Computed values

1. methylated a-SiO2 (SiOCH model) with 2.8 Si-CH3 and 1.4 OH per nm², (dimethylamino)dimethyl(3,3,3-trifluoropropyl)silane adsorbed, lateral cell area: 1.45 nm²: HSE06-D3(BJ)//r2SCAN+rVV10 (remark: not checked against measurements; one patch of a glass that a learned potential made; the slab may have a lower form) molecular ΔE_ads (negative for binding) -0.96 eV
2. bare Ru(0001), RuO4 adsorbed on a full inhibitor layer of benzenethiol (bound by PhSH → C6H5* + S* + ½ H2; 1.9 per nm²), 1.57 nm² cell: optB88-vdW//r2SCAN+rVV10 (remark: not checked against measurements; the inhibitors move aside, over an unknown barrier) molecular ΔE_ads (negative for binding) -2.97 eV
3. β-Si3N4(0001) slab with coverages of 6.0 nm⁻² for Si-H and 6.0 nm⁻² for NH, RuO4 adsorbed, lateral cell area: 1.50 nm²: r2SCAN+rVV10 (remark: not checked against measurements; an electron probably moves on adsorption) molecular ΔE_ads (negative for binding) -0.55 eV
4. a-HfO2 with an OH site density of 6.7 sites/nm², tricarbonyl(trimethylenemethane)ruthenium adsorbed on a full inhibitor layer of bis(dimethylamino)dimethylsilane (bound by SiMe2(NMe2)2 + H* → SiC4H12N* + C2H7N; 1.7 per nm²), lateral cell area: 1.19 nm²: HSE06-D3(BJ)//r2SCAN+rVV10 (remark: not checked against measurements; one patch of a glass that a learned potential made) molecular ΔE_ads (negative for binding) -0.61 eV
5. bare W(110) slab, tetrakis(dimethylamido)hafnium adsorbed, lateral cell area: 1.13 nm²: r2SCAN+rVV10 molecular ΔE_ads (negative for binding) -4.02 eV
6. bare Mo(110), MoO2Cl2 adsorbed on a full inhibitor layer of (diethylamino)trimethylsilane (bound by SiMe3(NEt2) → C4H10N* + SiC3H9*; 1.3 per nm²), 1.54 nm² cell: optB88-vdW//r2SCAN+rVV10 (remark: not checked against measurements) molecular ΔE_ads (negative for binding) -1.22 eV
7. hydroxyl-covered wurtzite ZnO(0001) (bridging OH coverage 5.6 nm⁻²), MoO2Cl2 adsorbed, lateral cell area: 1.08 nm²: r2SCAN+rVV10 (remark: not checked against measurements; includes a rearrangement of the surface; the polar slab has an unscreened field) molecular ΔE_ads (negative for binding) -3.62 eV
8. bare TiN(100), WCl5 adsorbed on a full inhibitor layer of acetylacetone (enol) (bound by Hacac → C5H7O2* + ½ H2; 3.4 per nm²), less one molecule per cell,, 1.78 nm² cell: rev-vdW-DF2//r2SCAN+rVV10 (remark: not checked against measurements) molecular ΔE_ads (negative for binding) -2.29 eV
9. a-Al2O3 with an OH site density of 7.2 sites/nm², H2O adsorbed on a full inhibitor layer of bis(dimethylamino)dimethylsilane (bound by SiMe2(NMe2)2 + H* → SiC4H12N* + C2H7N; 1.8 per nm²), lateral cell area: 1.11 nm²: rev-vdW-DF2//r2SCAN+rVV10 (remark: r2SCAN+rVV10 missed its lab check on layers' densities and losses; one patch of a glass that a learned potential made; the slab has a lower form) molecular ΔE_ads (negative for binding) -0.70 eV
10. a-Ta2O5 with an OH site density of 4.7 sites/nm², MoCl5 adsorbed on a full inhibitor layer of acetic acid (bound by AcOH + OH* → C2H3O2* + H2O; 3.9 per nm²), less one molecule per cell,, lateral cell area: 1.27 nm²: rev-vdW-DF2//r2SCAN+rVV10 (remark: not checked against measurements; one patch of a glass that a learned potential made; the slab has a lower form) molecular ΔE_ads (negative for binding) -1.40 eV
11. bare Cu(111) slab, HfCl4 adsorbed on a full inhibitor layer of butylamine (bound by BuNH2 → C4H10N* + ½ H2; 6.1 per nm²), less one molecule per cell,, lateral cell area: 1.48 nm²: rev-vdW-DF2//r2SCAN+rVV10 (remark: not checked against measurements; the adsorbed precursor has a lower state, perhaps behind a barrier) molecular ΔE_ads (negative for binding) -0.43 eV